DFT results

AlPtLaGe [Cmcm, orthorhombic], +2% [010] uniaxial strain, lateral dimensions fixed | r2SCAN meta-GGA | calculated energy band gap 0.00 eV
AlNiCoNb [F4̄3m, cubic], (001) biaxial strain, ε∥ = -1.5%, ε⊥ = 0 | PBEsol+DMFT | max. long-lived d moment (PM state) 0.399 μB | largest instantaneous d-shell moment m_inst 1.712 μB | mass enhancement m*/m 1.481
Ga₂InAgBa [Imm2, orthorhombic] | DFT (PBEsol) | V/N 23.8 A^3/atom
GaAlNBi [Pmn2₁, orthorhombic], +2.4% isotropic strain within the (010) plane | HSE06+D3(BJ) | density of electronic states g(E) within roughly 0.2 eV on either side of the Fermi level 0.261 states/eV per atom
ordered MgS₀.₁₂₅Se₀.₈₇₅ [P3m1, trigonal], -3% isotropic strain within the (0001) plane | HSE06 hybrid DFT | V/N 24.9 A^3/atom
Cd₃MgSeTe₃ [R3m, rhombohedral] | PET-OMAD-S (machine-learned potential) | second-order elastic constant C44 11.88 GPa | ν (Hill average) 0.349 | longitudinal sound velocity vl (polycrystalline) 3.345 km/s | transverse acoustic velocity vT in polycrystalline form 1.609 km/s | Debye temperature from elastic constants 169.2 K
CH₇N₇O₄ [Pc, monoclinic], -3% isotropic strain within the (001) plane | HISS (remark: doubtful) | electron band mass 5.22 m0
W₂VHfN₂ [Amm2, orthorhombic] | MACE-MPA-0 (machine-learned potential) | enthalpy of formation -0.56 eV atom⁻¹